Calculated properties

When Al₁₂Re (Im3̄, cubic) (r2SCAN-relaxed structure) is calculated with r²SCAN+SOC, the Sharvin conductance per unit area through the (001) plane is 0.303 ×10¹⁵ S/m², the Sharvin conductance per unit area through the (110) plane is 0.320 ×10¹⁵ S/m² and the Sharvin conductance per unit area through the (111) plane is 0.318 ×10¹⁵ S/m².